Simulation summary

Y₂MgHfO₆ (P2₁/c), (010) surface plane, 2 O termination above YO by r2SCAN => theoretical surface band gap 3.81 eV
ordered Mg₀.₅Hg₀.₅S (P3m1), (112̄0) surface plane, MgHgS₂ termination above MgHgS₂ by r2SCAN => theoretical surface band gap 1.16 eV
CuZn₂AlS₄ (I4̄2m), (001) surface plane, half a plane of Zn termination above 2 S by r2SCAN => theoretical surface band gap 2.19 eV
SmSI-type HfNCl, (0001) surface plane, Cl termination above Hf by r²SCAN+rVV10 => theoretical surface band gap 2.48 eV
pyrite FeS₂ (Pa3̄), (111) surface plane, 3 S termination above S by r2SCAN => theoretical surface band gap 0.00 eV
Ca₃MoO₆ (R3̄), (011̄2) surface plane, CaO₂ termination above Ca by r2SCAN => theoretical surface band gap 2.99 eV
Y₂CoCrO₆ (P2₁/c), (113̄) surface plane, 3 O termination above O by r²SCAN+U => theoretical surface band gap 1.39 eV
PdZrF₆ (R3̄), (0001) surface plane, half a plane of Pd termination above 3 F by r2SCAN => theoretical surface band gap 1.98 eV
AuInO2 (R-3m), (01-15) surface, ending in half a plane of Au over O by r2SCAN => theoretical surface band gap 0.27 eV
BeGeAsP (I212121), (001) surface, ending in half a plane of As over BeGe by r2SCAN => theoretical surface band gap 0.38 eV
Ca₂ScTaO₆ (P2₁/m), (101̄) surface plane, CaO₂ termination above Ca by r2SCAN => theoretical surface band gap 3.89 eV
C₁₂H₂₂CaO₁₄ (C2), (201) surface plane, H (out of HO) termination above O, HO (out of H₃O), H₂C₂, 2 H (out of H₃O), HC₂, O (out of HO) and O by r²SCAN+rVV10 => theoretical surface band gap 4.33 eV
Cs3CoBr5 (I4/mcm), (100) surface, ending in Cs over 2 Br by r²SCAN+U+rVV10 => theoretical surface band gap 2.94 eV
KAs₄O₆(N₃) (P6/mmm), (101̄0) surface plane, half a plane of O termination above 2 As by r2SCAN => theoretical surface band gap 2.38 eV
BaTiO3 (C2221), (010) surface, ending in 2 O over Ba2Ti2O2 by r2SCAN => theoretical surface band gap 2.51 eV
Zn₂MoO₄(SeO₃) (P2₁), (101) surface plane, O termination above O, Se (out of MoOSe), MoO (out of MoOSe), 2 O, ZnO₂ and Zn by r2SCAN => theoretical surface band gap 3.58 eV